Task: estimate the HSE06 result for an O vacancy with added NH near the interface of amorphous Al2O3 on amorphous InGaZn4O7 (0.1 Å into the amorphous Al2O3 from interface 1) (remark: one site in one model; shallow levels aren't counted; the passivant doesn't stay bonded at the defect; includes a wider rearrangement of the stack).
Answer: most stable defect charge state with the Fermi energy at the amorphous InGaZn₄O₇ valence-band edge 2 e and stable defect charge for the Fermi level at the bottom of the conduction band of amorphous InGaZn₄O₇ 0.00 e

Task: estimate the RPBE result for interstitial N at the Σ7 (321)[-111] symmetric tilt grain boundary in CsCl-type NiAl (one solute atom per 0.92 nm²) (remark: not checked against measurements).
Answer: interstitial segregation energy from bulk NiAl at the lowest-energy segregation site (negative if exothermic) -1.02 eV

Task: estimate the r2SCAN result for a Zn atom (neighbours O at 1.97, 2.05, 2.12 and 2.15 Å; H at 1.70 Å; nearest metal Ga at 2.87 Å; 1.7 Å from the defect) at interstitial H (charge -1; as H on metal; nearest metals Zn at 1.7 Å, Ga at 1.9 Å, In at 3.0 Å, In at 3.3 Å and Zn at 3.4 Å) in glassy InGaZnO₄ (remark: not checked against measurements; a learned potential made the glass; usually not the lowest form at this charge; without the cell's charged background, about 0.2 eV higher per unit of positive charge; with the core hole its sign may differ).
Answer: Zn 1s binding energy shift without final-state effects, relative to the Zn average in the defect-free film -0.20 eV and initial-state zinc 1s core-electron binding energy minus that of the same atom without the defect -0.30 eV

Q: What does ωB97M-V//ωB97X-D3(BJ) give for the gas-phase dissociation ZrCl(NMe2)2⁺ → Zr(NMe2)2 + Cl⁺ (remark: not checked against measurements; a ground state's spin is unsure; spin-contaminated)?
A: The D(0 K) is 12.50 eV.

Task: estimate the r²SCAN+rVV10 on r²SCAN geometries result for amorphous GeO₂ with one added Cu atom (Fermi level in the centre of the gap) (remark: not checked against measurements; a learned potential made the glass).
Answer: most stable charge state 1 e

Q: What does rev-vdW-DF2 give for TiH adsorbed on the N/Ti-terminated TiN(100) surface (remark: this method missed its lab check)?
A: The formation energy referenced to solid titanium and H₂ gas is 1.50 eV.

Q: What does r2SCAN give for a freestanding 0.44-nm-diameter nanowire oriented along the [001] direction of orthorhombic PtSi (platinum monosilicide) in Pnma, No. 62 (6 atoms per unit cell, composition Pt₃Si₃) (remark: this method missed its lab check on elements' work functions; partly reconstructed from the ideal cut; counted from a Fermi level inside its gap)?
A: The Φ is 4.52 eV.

Q: What does ωB97M-V//ωB97X-D3(BJ) give for the gas-phase dissociation BCl2(OSiMe3)⁺ → BCl2 + OSiMe3⁺ (rearranged) (remark: not checked against measurements)?
A: The D(0 K) is 2.79 eV.

Task: estimate the rev-vdW-DF2 result for the dissociation of adsorbed NH₃ into adsorbed NH₂ and H on Rh(111) with 1.9 preadsorbed Cp ligands per nm² (supercell area of 1.57 nm²) (remark: not checked against measurements).
Answer: reaction energy relative to isolated adsorbed species, without coadsorbate interactions 0.08 eV

Task: estimate the ωB97M-V without VV10//ωB97X-D3(BJ) result for gaseous ReS (name: rhenium monosulfide) (remark: a ground state's spin is unsure).
Answer: magnitude of the dipole moment 4.21 D

Q: What does r²SCAN-D4/SMD//B3LYP-D4 give for Si–N bond cleavage in Si(NHSiH₃)₂(OH)-NHSiH₃ (a silicon nitride cluster model) by OH⁻ with N(CH₃)₄⁺ in aqueous solution (3 additional explicit water molecules, 1 M preassociated etchant, associative pathway) (remark: this method missed its lab check; ωB97M-V's Si-N barriers are far below those from measured etch rates)?
A: The ΔG‡(25 °C, largest rise from reactants or any earlier minimum) is 57.7 kJ mol⁻¹ and the log₁₀(k_TST/s⁻¹) per bond (25 °C, [preassociated etchant] = 1 M) is 2.7.

Task: estimate the r²SCAN+rVV10//rev-vdW-DF2 result for the reaction Ta((CH3)3CN)(N(CH3)2)(NH3)* → Ta((CH3)3CN)(N(CH3)2)* + NH3* on N-terminated ε-TaN(10-11) (remark: this method puts whole depositions too far uphill).
Answer: reaction energy relative to isolated adsorbed species, without coadsorbate interactions -0.43 eV

Task: estimate the PBEsol + a wind-force scattering model result for the jump of one host Ni atom into a neighboring Ni vacancy in Ni5Al3 in Cmmm (2.64 Å jump with fractional vector 0.03, -0.25, 0.5, from the 4e Ni site to the 4h Ni site, with the a axis shorter than b) (remark: the same calculation in r2SCAN missed its lab check; its sign is often wrong in transition metals).
Answer: K (= Z*_w·ρ, j ∥ jump direction, negative along the electron flow) -52 μΩ cm

Task: estimate the PBE0-D3(BJ)//ωB97X-D3(BJ) result for the gas-phase oxidative addition IrCp(CO) + CH3OH → IrH(CH3O)Cp(CO) (remark: the same calculation in ωB97M-V missed its lab check on activation energies; strong spin-orbit coupling is left out).
Answer: activation enthalpy ΔH‡ at 298 K for the singlet pathway from isolated reactants -41.2 kJ mol⁻¹

Q: What does r²SCAN+rVV10 give for the reaction Ge-H* + BCl3 → Ge-Cl* + BHCl2 on Si₀.₅Ge₀.₅(100)-(2×1) with the dangling bond of each dimer atom saturated by one H (surface cell area 1.22 nm²) (remark: not checked against measurements; one random arrangement of the alloy)?
A: The adsorbed-product state energy with respect to the isolated reactants is -0.33 eV, the reaction energy between isolated reactants and isolated products is -0.06 eV and the energy required to desorb the gaseous product is 0.27 eV.

Q: What does CCSD(T)//ωB97X-D3(BJ) give for the gas-phase dissociative electron attachment e⁻ + SiCl(OH)2 → Si(OH)2 + Cl⁻ (remark: not checked against measurements)?
A: The 0 K thermochemical threshold energy is -0.87 eV.

Task: estimate the harmonic transition-state theory on r²SCAN+rVV10//rev-vdW-DF2 result for cyclo[C(C)CHCHCHCH]_ad + O_ad → cyclo[C(C)CCHCHCH]_ad + OH_ad on the (111) surface of Ir (remark: the same calculation in rev-vdW-DF2 missed its lab check on barriers).
Answer: log10 of the forward rate coefficient in s⁻¹ per surface site at 200 °C, for unit coverages of the reactants -4.8, log10 of the forward rate coefficient in s⁻¹ per surface site at 300 °C, for unit coverages of the reactants -1.5, log10 of the forward rate coefficient in s⁻¹ per surface site at 400 °C, for unit coverages of the reactants 0.9 and log10 of the backward rate constant in site⁻¹ s⁻¹ at 300 °C and unit coverages 3.1

Q: What does DLPNO-CCSD(T)/CBS//B3LYP-D4 plus ωB97M-V/SMD solvation give for aqueous-phase Si–N bond breaking by HF in silicon nitride modeled by the Si(NH₂)(OH)₂-NHSiH₃ cluster (3 added explicit waters, c(etchant) = 1 mol/L, along the associative path) (remark: this method missed its lab check; probably overstates the barrier, as another protonated group would leave first; ωB97M-V's Si-N barriers are far below those from measured etch rates)?
A: The ΔG‡(25 °C, largest rise from reactants or any earlier minimum) is 68.0 kJ mol⁻¹ and the lg(k/s⁻¹) per bond from Eyring theory at 25 °C and c(etchant) = 1 mol/L is 0.9.

Q: What does HSE06 give for substitutional Zr on the Hf site in monoclinic hafnium(IV) oxide (ground-state structure at each charge state q) (remark: not checked against measurements)?
A: The relaxation volume of the defect with charge -1, electron chemical potential at the VBM is 3.2 Å3 and the relaxation volume ΔV_rel of the -1 charge state, Fermi energy at the conduction band edge is 3.2 Å3.

Task: estimate the r²SCAN-D4//ωB97X-D3(BJ) result for gaseous GaMe(NH3) (name: ammine(methyl)gallium) (remark: not checked against measurements).
Answer: vertical ionization energy 6.87 eV and adiabatic ionisation energy 6.50 eV

Task: estimate the r²SCAN+rVV10 result for the band of the skeletal bend at N bonded to two C and Si (mixed with the motion of the slab's own bonds; one mode per cell) at the reacting site after the step Si-H* + Hf(NEtMe)4 → Si-NEtMe* + HfH(NEtMe)3 on H-passivated Si(100)-2×1 surface made up of H–Si–Si–H dimers (1.2 nm² surface cell) (remark: not checked against measurements; this method's intensities are noisy on Si and Ge, and weak ones by twofold or more; the product may have lower forms; less sure, as it couples to atoms that were held).
Answer: IR intensity per cell with the field normal to the surface 0.5 km/mol

Q: What does harmonic transition-state theory on r²SCAN+rVV10//rev-vdW-DF2 give for the CH₃CC(O)CHC* fragmentation step giving CH₃C* + CCHCO* on an Ru(0001) slab (remark: the same calculation in rev-vdW-DF2 missed its lab check on barriers)?
A: The log10 k_fwd (s⁻¹) at 200 °C is 9.8, the log10 k_fwd (s⁻¹) at 300 °C is 10.4, the log10 k_fwd (s⁻¹) at 400 °C is 10.8 and the log10 of the backward rate constant in site⁻¹ s⁻¹ at 300 °C and unit coverages is 1.6.

Task: estimate the r²SCAN ΔSCF on r²SCAN+rVV10 geometries result for a surface Al atom (bonded to 4 O; 2.9 Å below the surface's top heavy atom; one of 2 alike) of amorphous Al₂O₃ bearing 7.2 fluorine atoms per square nanometer (remark: its lab check passed, but had no case like this; one small patch, and a learned potential made the glass; the surface is metastable, as it has a lower form; its calibration, in a metal, may not carry over).
Answer: Al 2p3/2 photoelectron peak position on a vacuum-referenced binding-energy scale calibrated with one experimental line 80.53 eV

Q: What does scalar-relativistic r²SCAN give for the Sc–Ni pair (neutral atoms, isolated) (best candidate found for the electronic ground state)?
A: The HOMO level at 0.5 Å separation is -4.51 eV, the HOMO level at 0.6 Å separation is -3.02 eV, the HOMO level at 0.7 Å separation is -2.78 eV, the HOMO level at 0.8 Å separation is -2.82 eV, the HOMO level at 0.9 Å separation is -2.92 eV and the HOMO level at 1 Å separation is -2.99 eV.